Calculated properties

- ordered Cd₀.₈Zn₀.₂O (R3m): r2SCAN bulk modulus K 111 GPa